According to HSE, SrCaIr$_{4}$Ge$_{4}$ in Cmmm ((001) biaxial strain, ε = +1.5%) has a volume of 18.8 Å³ per atom.